{"formula": "TbH3", "sg": "Fm-3m", "xc": "r2SCAN", "orbital-resolved DOS at EF for Tb 5d (eV⁻¹ per Tb atom)": 0.22, "orbital-resolved DOS at EF for H 1s (eV⁻¹ per H atom)": 0.007}
{"formula": "tetragonal Pt₆AuZn", "sg": "P4/mmm", "xc": "r2SCAN", "Zn-site Vzz [×10²¹ V/m²]": -0.85, "asymmetry parameter η of the Zn EFG tensor": 0.00, "Zn quadrupolar coupling magnitude [MHz]": 2.52, "highest nuclear quadrupole resonance frequency of zinc [MHz]": 0.756}
{"formula": "Sr2MgAg3Sb4", "sg": "P-4m2", "xc": "r²SCAN+rVV10", "theoretical band gap [eV]": 0.00}
{"formula": "KHg2F6", "sg": "C2/m", "xc": "r²SCAN+rVV10", "orbital-resolved DOS at EF for Hg 5d (eV⁻¹ per Hg atom)": 0.47, "orbital-resolved DOS at EF for F 2p (eV⁻¹ per F atom)": 0.27}